Simulation summary

HSE06 predicts that V_In with 2 added H near the a-HfO2/a-In2O3 interface (at a depth of 0.8 Å in amorphous In2O3 from interface 1) (remark: one site in one model; the glass itself may hold the carrier; includes a wider rearrangement of the stack; involves a charge at which the stack's own anions bond to each other; this method missed its lab check) has a thermodynamic charge-state transition energy (+4/+3) measured from the valence band top of amorphous In2O3 of 0.96 eV, a thermodynamic charge-state transition energy (+3/+1) measured from the valence band top of amorphous In2O3 of 1.06 eV and a thermodynamic charge-state transition energy (+3/0) measured from the valence band top of amorphous In2O3 of 1.20 eV.